Computed values

| compound | space group | case | theory | remark | result |
|---|---|---|---|---|---|
| tetragonal HfPd₅Al | #123 | - | DFT (PBEsol) | - | formation energy from the elements -0.80 eV atom⁻¹ |
| BaSr2MgTe4 | Cmmm | - | DFT (PBEsol) | - | electron effective mass m* 0.36 m_0 |
| tetragonal YAuNiGe₂ | #119 | - | DFT (PBEsol) | - | electron-phonon resistivity at 300 K 20.9 μΩ·cm |
| orthorhombic BaSi2 | Pnma | -3% uniaxial strain along [010] | r2SCAN meta-GGA | doubtful | orientationally averaged electronic relative permittivity εr,∞ 10.37; long-wavelength index of refraction (isotropic average) 3.220 |
| trigonal Cd₃Se₂Te | #156 | biaxially strained by -1.5% in the (0001) plane | r2SCAN meta-GGA | - | min. optical phonon freq. at Γ (imag. as negative) 18.57 1/cm |
| V10CuAg | C2/m | - | r2SCAN+SOC | - | volume per atom 13.4 A^3/atom |
| tetragonal K₂TeCl₄I₂ | #139 | at 4.5 GPa | r2SCAN meta-GGA | - | volume per atom 28.7 A^3/atom |
| rhombohedral Cd₄HgSTe₄ | #160 | - | r2SCAN+SOC | doubtful: the gap is so narrow that the bands may be crossed or inverted | theoretical smallest valence-to-conduction band gap at the same k-point 0.073 eV |
| tetragonal Co₄Zn | #87 | at 4 GPa | DFT-LDA | - | magnetic moment 1.12 μB/atom |
| tetragonal CaMgAu₂Si | #119 | - | DFT (PBEsol) | - | electronic DOS in a window of about ±0.2 eV centered on the Fermi energy 0.516 states/eV per atom; orientationally averaged unscreened plasma frequency 5.405 eV; ħω_p,ab 5.371 eV; c-axis Drude plasma frequency 5.471 eV; bulk resistivity × MFP, directional mean 11.49 10⁻¹⁶ Ω m²; ab-plane ρ × λ 11.16 10⁻¹⁶ Ω m² |
| galena (PbS) | Fm-3m | +3% uniaxial strain along [110] | r2SCAN+rVV10 | - | strain energy 4.609 meV/atom; σ (uniaxial, tension positive) 1.896 GPa |
| hexagonal Ti₆AgSb₂ | #189 | - | r2SCAN meta-GGA | - | electronic DOS in a window of about ±0.2 eV centered on the Fermi energy 0.805 states/eV per atom |
| trigonal BeZn₂SeS₂ | #156 | - | HSE06 hybrid DFT | - | a 6.524 Å; lattice parameter b 3.767 Å; cell parameter along the c axis 9.314 Å; mass per unit volume 4.104 g/cm^3; mean nearest-neighbour (NN) spacing 2.277 Å; average bond length from S to its 4 closest atoms 2.304 Å |
| orthorhombic K₂MgH₃F | #71 | at 4.5 GPa | r2SCAN meta-GGA | - | min. optical phonon freq. at Γ (imag. as negative) 126.3 1/cm; orientationally averaged electronic relative permittivity εr,∞ 2.689; long-wavelength index of refraction (isotropic average) 1.640 |
| trigonal Hf₄TiS₆Se₄ | #156 | - | r2SCAN+D3(BJ) | - | min. optical phonon freq. at Γ (imag. as negative) 12.95 1/cm |
| trigonal CdBeZn₂S₄ | #156 | - | DFT (PBEsol) | - | theoretical smallest valence-to-conduction band gap at the same k-point 1.782 eV |
| Ca2MgNP | P4/mmm | - | DFT (PBEsol) | - | volume per atom 18.3 A^3/atom |
| tetragonal VMnGa | #107 | -1.5% strain applied along the [001] axis | DFT (PBEsol) | - | electronic DOS in a window of about ±0.2 eV centered on the Fermi energy 1.053 states/eV per atom; ⟨vF⟩ 2.088 10⁵ m/s; strain energy 1.800 meV/atom; σ (uniaxial, tension positive) -3.087 GPa |
| tetragonal Ba₄Hf₃PbO₁₂ | #123 | - | r2SCAN meta-GGA | - | volume per atom 14.8 A^3/atom |
| cubic AgPdAl₂ | #225 | - | HSE06 hybrid DFT | doubtful: it includes the strain energy of another functional's geometry | formation energy from the elements -0.53 eV atom⁻¹ |
| AlB2-type ZrB₂ | - | - | MS-PBEl | - | electronic DOS in a window of about ±0.4 eV centered on the Fermi energy 0.101 states/eV per atom |
| rhombohedral InGa₃Al₄As₈ | #160 | - | r2SCAN meta-GGA | - | transverse wave speed cT in a polycrystalline solid 3.071 km s⁻¹; Debye temperature from elastic constants 354.4 K |
| monoclinic Pb₅GeTe₆ | #12 | - | DFT (PBEsol) | - | volume per atom 32.1 A^3/atom |
| CdHg2Zn2Se5 | Imm2 | - | Stillinger-Weber (force field) | without LO-TO splitting | top zone-centre optical mode 319 1/cm |